Calculated properties

Within r2SCAN, a (100) slab of RhNbP [Pnma, orthorhombic] (outermost layer Nb, subsurface Rh) is found to have a work function of 3.61 eV.

A (111) slab of CaLi₂ [Fd3̄m, cubic] (outermost layer 3 Li, subsurface Ca) was studied in r2SCAN, where its work function equals 3.11 eV.

A (100) slab of Bi₂LaLi [P4/nmm, tetragonal] (outermost layer Bi2LaLi, subsurface Bi2LaLi) was studied in r2SCAN+rVV10, where its work function equals 3.88 eV.

Within r2SCAN, a (001) slab of Ag₂Ca₃Sr₂ [C2/m, monoclinic] (outermost layer half a plane of Ca, subsurface Sr) is found to have a work function of 2.72 eV.

A (001) slab of GaSc₂Ge [Amm2, orthorhombic] (outermost layer Sc, subsurface Ge) was studied in r2SCAN, where its work function equals 2.85 eV.

The (010) surface of La5YP6 [C2/m] (ending in La2P2 over LaYP2) was studied in r2SCAN+rVV10, where its work function equals 3.28 eV.

Within r2SCAN, a (101) slab of RuTiSr₃O₇ [I4mm, tetragonal] (outermost layer O, subsurface Sr, O and TiO) is found to have a work function of 3.73 eV.

The (101) surface of delta′-Ti2N [I41/amd] (ending in Ti over TiN) was studied in r2SCAN, where its work function equals 2.85 eV.

A (010) slab of Al₃RhYLa₂Si₂ [Amm2, orthorhombic] (outermost layer La, subsurface Si) was studied in r2SCAN, where its work function equals 2.53 eV.

A (001) slab of PdMg₄Y₅ [P4/mmm, tetragonal] (outermost layer Mg, subsurface Y, Mg, Y and Mg) was studied in r2SCAN, where its work function equals 3.43 eV.

A (121) slab of Cu₄Zr₃Si₄ [Immm, orthorhombic] (outermost layer Cu, subsurface Si) was studied in r2SCAN, where its work function equals 4.30 eV.

Within r2SCAN, the (001) surface of Sr2Zn4Ga3Sn [P-4m2] (ending in half a plane of Zn over GaSn) is found to have a work function of 4.43 eV.

A (100) slab of Al₅PtIr₄ [P4/mmm, tetragonal] (outermost layer 3 Al (out of 5 Al), subsurface Ir₄Pt) was studied in r2SCAN, where its work function equals 3.86 eV.

Within r2SCAN, a (011) slab of V₁₅TiO₂₄ [P1, triclinic] (outermost layer 4 O, subsurface 4 V, 4 O, 4 V, 4 O, 4 O and 4 V) is found to have a work function of 3.81 eV.

Within r2SCAN, a (110) slab of quadruple perovskite V₄Cu₃AgO₁₂ (outermost layer 2 O, subsurface O) is found to have a work function of 5.40 eV.

The (10-14) surface of Eu2PI [R-3m] (ending in Eu over PI) was studied in r2SCAN+rVV10, where its work function equals 2.60 eV.

Within r2SCAN, the (110) surface of SrCu3Ru4O12 [Im-3] (ending in 2 O over O) is found to have a work function of 4.64 eV.

Within r2SCAN, a (001) slab of TaH [Cccm, orthorhombic] (outermost layer H, subsurface Ta) is found to have a work function of 3.99 eV.

A (011) slab of ordered ZrAsTe₀.₅Se₀.₅ [Imm2, orthorhombic] (outermost layer Se, subsurface As) was studied in r2SCAN, where its work function equals 5.10 eV.

A (001) slab of ordered MnGa₀.₂₅Al₀.₇₅ [Pmmm, orthorhombic] (outermost layer MnGa, subsurface MnAl) was studied in r2SCAN, where its work function equals 4.47 eV.

A (101) slab of Nb₅Ba₂O₉ [P4/mmm, tetragonal] (outermost layer half a plane of O, subsurface half a plane of Nb₂O₂, 2 O and BaNbO) was studied in r2SCAN, where its work function equals 3.38 eV.

A (011̄2) slab of NbZr₃C₄ [R3̄m, rhombohedral] (outermost layer half a plane of C, subsurface half a plane of Zr, half a plane of C and ZrNb) was studied in r2SCAN, where its work function equals 4.36 eV.

A (110) slab of L12 AgCu₃ (outermost layer 2 Cu, subsurface CuAg) was studied in r2SCAN, where its work function equals 4.40 eV.

A (111) slab of Zn₆PtIrBa₂ [Fm3̄m, cubic] (outermost layer BaZn₃, subsurface Ir) was studied in r2SCAN, where its work function equals 2.43 eV.

The (100) surface of Y6P2TeSe3 [C2/m] (ending in Se over P) was studied in r2SCAN, where its work function equals 2.89 eV.

Within r2SCAN, a (111) slab of RhH [Fm3̄m, cubic] (outermost layer H, subsurface Rh) is found to have a work function of 5.43 eV.

A (101̄0) slab of Ga₃Pt₂ [P3̄m1, trigonal] (outermost layer Ga, subsurface PtGa) was studied in r2SCAN, where its work function equals 4.18 eV.

A (110) slab of CuAg₂AsS₄ [I4̄, tetragonal] (outermost layer S, subsurface AgAs) was studied in r2SCAN, where its work function equals 5.83 eV.

Within r2SCAN, the (001) surface of LiPrGe2 [Pnma] (ending in Ge over Li) is found to have a work function of 3.53 eV.

Within r2SCAN, a (201) slab of Ta₂Ti₂C₃ [C2/m, monoclinic] (outermost layer Ti, subsurface C) is found to have a work function of 3.31 eV.

A (010) slab of ordered ScIn₀.₂₅Al₀.₇₅ [Pmma, orthorhombic] (outermost layer 2 Sc, subsurface 2 Al) was studied in r2SCAN, where its work function equals 3.08 eV.

Within r2SCAN, a (100) slab of ε-Al₈Fe₅ (outermost layer 4 Al, subsurface 2 Fe) is found to have a work function of 4.06 eV.